Within DFT (LDA), WO₃ (tungsten oxide) [Pm3̄m] ([001] axis strained uniaxially by +1.6%) (remark: doubtful) is found to have a min. optical phonon freq. at Γ (imag. as negative) of -320.5 cm^-1.

Al3SbAs2 [P3m1] was studied in MACE-MPA-0 (machine-learned potential), where its min. optical phonon freq. at Γ (imag. as negative) equals 55.23 cm^-1.

Within PET-MAD-S 1.6 (machine-learned potential), CdZnS₂ (cadmium zinc sulfide) [R3m] is found to have a min. optical phonon freq. at Γ (imag. as negative) of 51.92 cm^-1.

quartz (SiO₂) [P3₂21] was studied in DFT-PBEsol, where its min. optical phonon freq. at Γ (imag. as negative) equals 121.5 cm^-1 and its relative permittivity εr (electronic contribution, averaged over directions) equals 2.482. In experiments on it, the electronic permittivity is 2.4 (α-quartz).

Pd₅RuGe₃ (palladium ruthenium germanide) [Amm2] was studied in PET-OMat-S (machine-learned potential), where its min. optical phonon freq. at Γ (imag. as negative) equals 33.79 cm^-1.

Ni₂Ag₃Cu₂Ga intermetallic [Pmmm] was studied in PET-OMat-S (machine-learned potential), where its min. optical phonon freq. at Γ (imag. as negative) equals 80.60 cm^-1.

BeTiCTe [I212121] was studied in PET-MAD-S 1.6 (machine-learned potential) (remark: doubtful: it relaxed to a cell whose proportions differ from the given one's by over 8%), where its min. optical phonon freq. at Γ (imag. as negative) equals 33.53 cm^-1.

Ge1 O4 Si1 [Cmmm] (-2% equibiaxial strain in (001)) was studied in PET-OMat-S (machine-learned potential), where its min. optical phonon freq. at Γ (imag. as negative) equals 175.1 cm^-1.

Ba₂NbZrO₆ (barium niobium zirconium oxide) [P4/mmm] was studied in SevenNet-0 (machine-learned potential), where its min. optical phonon freq. at Γ (imag. as negative) equals 72.65 cm^-1.

TiSiO4 [Cmmm] (-1.5% biaxial strain in the (010) plane) was studied in DFT-PBEsol, where its min. optical phonon freq. at Γ (imag. as negative) equals 139.9 cm^-1.

Within DFT-PBEsol, As1 Ga1 P1 Tl1 [Pmm2] is found to have a min. optical phonon freq. at Γ (imag. as negative) of 48.21 cm^-1.

Within WC, CsLaCl4 [R-3m] (at 6 GPa) is found to have a min. optical phonon freq. at Γ (imag. as negative) of 49.34 cm^-1.

Within AM05, L12 TiPt₃ [Pm3̄m] is found to have a min. optical phonon freq. at Γ (imag. as negative) of 109.5 cm^-1.

tetragonal GeO₂ (+0.75% equibiaxial strain in (001)) was studied in DFT-PBE, where its min. optical phonon freq. at Γ (imag. as negative) equals 153.6 cm^-1.

Within PET-OMat-S (machine-learned potential), MgVCrO4 [Imma] is found to have a min. optical phonon freq. at Γ (imag. as negative) of 180.8 cm^-1.

Within MACE-MPA-0 (machine-learned potential), Pb2 Se1 Te3 Zn2 [Pmmm] is found to have a min. optical phonon freq. at Γ (imag. as negative) of -90.05 cm^-1.

ZrTiMoN₃ (zirconium titanium molybdenum nitride) [P3m1] was studied in MACE-MPA-0 (machine-learned potential), where its min. optical phonon freq. at Γ (imag. as negative) equals 101.3 cm^-1.

Hf2Ti2AlN5 [Imm2] was studied in MACE-MPA-0 (machine-learned potential), where its min. optical phonon freq. at Γ (imag. as negative) equals 89.10 cm^-1.

Within DFT-PBEsol, InGa₂AlSb₄ (indium gallium aluminum antimonide) [Pmm2] is found to have a min. optical phonon freq. at Γ (imag. as negative) of 37.68 cm^-1.

AlB2-type ZrB₂ (-2.4% equibiaxial strain in (0001)) was studied in PET-MAD-S 1.6 (machine-learned potential), where its min. optical phonon freq. at Γ (imag. as negative) equals 436.2 cm^-1.

Mn₃Ir₃Sn₂ intermetallic [P4mm] was studied in PET-OMat-S (machine-learned potential), where its min. optical phonon freq. at Γ (imag. as negative) equals 67.28 cm^-1.

ZnAl₂ intermetallic [P3̄m1] (-2% equibiaxial strain in (0001)) was studied in DFT-PBE (remark: doubtful: the k-mesh, or the interpolation on it, may be too coarse), where its min. optical phonon freq. at Γ (imag. as negative) equals 87.33 cm^-1.

L10 PtNi [P4/mmm] (at 16 GPa) was studied in MEAM (force field), where its min. optical phonon freq. at Γ (imag. as negative) equals 211.3 cm^-1.

Within DFT-PBEsol, δ-TiN (under uniaxial strain of +2% in the [001] direction, other dimensions fixed) is found to have a min. optical phonon freq. at Γ (imag. as negative) of 474.6 cm^-1.